Calculated properties

| Compound | Symmetry | Case | Theory | Remark | Result |
|---|---|---|---|---|---|
| MoN (molybdenum mononitride) | Pnma, orthorhombic | helium interstitial migration | r²SCAN+rVV10 on rescaled r²SCAN geometries | not checked against measurements | migration barrier for diffusion along [010] (without zero-point energy) 1.05 eV; migration barrier for diffusion along [010] (with zero-point energy from r2SCAN) 1.02 eV |
| single interstitial Co atom in a-ZrO₂ | - | defect charge +2, ensemble average over cells | r²SCAN+rVV10 on r²SCAN geometries | not checked against measurements; a learned potential made the glass; a lower path may be missing | barrier to migrate 10 Å from its lowest site 2.93 eV |
| the reaction Al(C2H5)2Cl* → Al(C2H5)Cl* + C2H5* on Al-terminated D023-ZrAl3(110) | - | - | r²SCAN+rVV10//rev-vdW-DF2 | the same calculation in rev-vdW-DF2 missed its lab check; no saddle was found on the path; the top lies below the separated reactants or products | energy of the proposed path's top above the adsorbed reactant -0.01 eV; energy of the proposed path's top relative to the gas-phase reactant -1.77 eV |
| a-Ga-Zn-O (cation ratio Ga:Zn = 1:5) | - | O atom (bonded to 1 Ga and 2 Zn; 3.69 Å from the defect) at an O vacancy (charge 0; the missing O was bonded to 1 Ga and 3 Zn; nearest metals Ga at 1.6 Å, Zn at 1.7 Å, Zn at 2.6 Å, Zn at 2.8 Å and Ga at 3.2 Å) | r²SCAN | such values missed their lab check; a learned potential made the glass | quadrupole coupling C_Q of ¹⁷O 3.78 MHz; field-gradient asymmetry η 0.70 |
| elementary step Al(CH₃)₂Cl* → Al(CH₃)Cl* + CH₃* on the Al-terminated θ-CuAl₂(001) slab bearing 2.2 OCH(CH3)CH2N(CH3)2 groups per nm² | - | 1.83 nm² cell, dmap: 1-dimethylamino-2-propoxide | rev-vdW-DF2 | this method missed its lab check on clean surfaces' barriers; the surface itself rearranges; the layer rearranges into a higher form than its reference, and a lower one may exist; getting through the layer probably has a higher barrier; it binds differently on the clean surface; the clean surface's cell may differ in width | energy of the transition state less that on the clean surface, both relative to the gas 0.39 eV |
| reaction Pt(CH3)3Cp(g) + 23/2 O2(g) → Pt(s) + 8 CO2(g) + 7 H2O(g) | - | - | CCSD(T) with measured sublimation enthalpies | - | reaction enthalpy at 298 K -52.34 eV |
| rutile (titanium dioxide) | - | vanadium at the titanium position, charge 0, spin 1/2, about C2v symmetry, nucleus: O with 3 Ti at 1.93 to 2.00 Å, 5.45 Å from the atom with the most spin, mean of 4 alike | HSE06 | its structure isn't quite that of the measured centre | principal ¹⁷O hyperfine value (smallest in size) -0.87 MHz; principal ¹⁷O hyperfine value (middle in size) -0.91 MHz; principal ¹⁷O hyperfine value (largest in size) -1.03 MHz; core-polarization part of the isotropic ¹⁷O hyperfine coupling -0.05 MHz |
| the aqueous oxidation of the Ga-P bond of Ga(OH)2(H2O)-PH2 (a cluster model of GaP) by H2O2 | - | 2 further explicit waters, etchant at 1 mol/L, multistep oxidation | PBE0-D3(BJ)/SMD//B3LYP-D4 | this method missed its lab check; includes the metal's uptake of water; the metal may hold too few waters | Gibbs energy of the reactant complex relative to the separated reactants (25 °C) -10.8 kJ/mol; Gibbs energy of the first transition state relative to the separated reactants (Ga-O forms and 2 H transfers, 25 °C) 37.7 kJ/mol; Gibbs energy of the first intermediate relative to the separated reactants (with the bond whole and a new group other than water on the metal, 25 °C) -2.5 kJ/mol; Gibbs energy of the second transition state relative to the separated reactants (2 H transfers, 25 °C) 51.3 kJ/mol; Gibbs energy of the second intermediate relative to the separated reactants (with the bond whole and a new group other than water on the metal, 25 °C) 20.8 kJ/mol; Gibbs energy of the third transition state relative to the separated reactants (P-O forms, Ga-P breaks, O-O breaks and H transfer, 25 °C) 71.2 kJ/mol |
| a-In-Ga-O (cation ratio In:Ga = 2:1) | - | O atom (bonded to 2 In and 1 Ga; 3.90 Å from the defect) at an O vacancy (charge +2; the missing O was bonded to 4 In; nearest metals In at 2.2 Å, In at 2.4 Å, In at 2.6 Å, In at 2.7 Å and In at 3.5 Å) | LAK on r²SCAN geometries | such values missed their lab check; a learned potential made the glass; the sign means little, as η is near 1 | quadrupole coupling C_Q of ¹⁷O 3.62 MHz |
| zinc-blende gallium phosphide | F4̄3m, cubic | palladium at the gallium position (PdGa), M_tot = 3 μ_B at q = 0, M_tot = 2 μ_B at q = -1 | r²SCAN | the spin is unsure | mass-weighted displacement ΔQ between the charge states (0/-1) 2.34 amu^½ Å; largest displacement of an atom between the charge states (0/-1) 0.11 Å |
| short-circuited Mo(110)/wurtzite Al₀.₆₇Sc₀.₃₃N(0001)/Mo(110) capacitor | - | 8 cation planes thick, ordered alloy with zigzag chains of the rarer cation, bcc Mo strained to fit the film, abrupt single-domain model, with Hf in place of all the outermost cations at its top interface, polarized away from the top interface | RPBE on r²SCAN+rVV10 geometries | not checked against measurements | shift of the top interface's electron barrier from the stoichiometric interface's -0.10 eV |
| HfZrO4 | Pc | C on O's site next to Y on Hf's site, polar orthorhombic phase, Hf and Zr in alternate (001) planes, charge 0, spin 1/2, on the O site with 2 Hf and 2 Zr at a mean 2.19 Å, about C1 symmetry, nucleus: Hf with 6 O at 2.07 to 2.24 Å and 1 C at 2.41 Å, 2.41 Å from the atom with the most spin | PBEsol on HSE06 geometries | this charge is never the stable one; the isotropic part lacks core polarization | isotropic ¹⁷⁷Hf hyperfine coupling a 63.8 MHz; axial ¹⁷⁷Hf hyperfine coupling b (A∥ = a + 2b) 6.29 MHz |